Task: estimate the r2SCAN+U result for trigonal NpAm<sub>2</sub>O<sub>6</sub> (P-3m1).
Answer: worst-axis resistivity scaling figure of merit ρ<sub>0</sub> × λ 39.1 ×10⁻¹⁶ Ω m² and spin polarisation of the current 100 %

Task: estimate the r2SCAN meta-GGA result for tetragonal Ca<sub>2</sub>LaInO (P4/mmm).
Answer: worst-axis resistivity scaling figure of merit ρ<sub>0</sub> × λ 273 ×10⁻¹⁶ Ω m²

Q: What does r2SCAN meta-GGA give for orthorhombic Y<sub>3</sub>RhIr<sub>2</sub>In<sub>2</sub>Sn (Amm2)?
A: The worst-axis resistivity scaling figure of merit ρ<sub>0</sub> × λ is 29.3 ×10⁻¹⁶ Ω m².

Task: estimate the r2SCAN meta-GGA result for tetragonal VRuPt<sub>2</sub> (P4/mmm).
Answer: worst-axis resistivity scaling figure of merit ρ<sub>0</sub> × λ 8.12 ×10⁻¹⁶ Ω m² and spin polarisation of the current 27 %

Q: What does r2SCAN meta-GGA give for NiPd4Pt (C2/m)?
A: The worst-axis resistivity scaling figure of merit ρ<sub>0</sub> × λ is 10.7 ×10⁻¹⁶ Ω m² and the spin polarisation of the current is 16 %.

Q: What does r2SCAN meta-GGA give for orthorhombic Ni<sub>2</sub>Pt<sub>3</sub>Ge (Cmmm)?
A: The worst-axis resistivity scaling figure of merit ρ<sub>0</sub> × λ is 19.7 ×10⁻¹⁶ Ω m².

Task: estimate the r2SCAN meta-GGA result for monoclinic Ca<sub>2</sub>Ir<sub>2</sub>ZnAl<sub>3</sub> (Cm).
Answer: worst-axis resistivity scaling figure of merit ρ<sub>0</sub> × λ 74.6 ×10⁻¹⁶ Ω m²

Q: What does r2SCAN meta-GGA give for tetragonal La<sub>2</sub>YMgC (P4/mmm)?
A: The worst-axis resistivity scaling figure of merit ρ<sub>0</sub> × λ is 23.2 ×10⁻¹⁶ Ω m².

Task: estimate the r2SCAN meta-GGA result for triclinic VWIr<sub>3</sub> (P-1).
Answer: worst-axis resistivity scaling figure of merit ρ<sub>0</sub> × λ 16.8 ×10⁻¹⁶ Ω m²

Task: estimate the r2SCAN meta-GGA result for Y6Si2SeS3 (C2/m).
Answer: worst-axis resistivity scaling figure of merit ρ<sub>0</sub> × λ 27.7 ×10⁻¹⁶ Ω m²

Task: estimate the r2SCAN meta-GGA result for Sr2CaMg5 (I4/mmm).
Answer: worst-axis resistivity scaling figure of merit ρ<sub>0</sub> × λ 15.3 ×10⁻¹⁶ Ω m²

Q: What does r2SCAN meta-GGA give for orthorhombic Fe<sub>3</sub>N (C222<sub>1</sub>)?
A: The worst-axis resistivity scaling figure of merit ρ<sub>0</sub> × λ is 24.3 ×10⁻¹⁶ Ω m².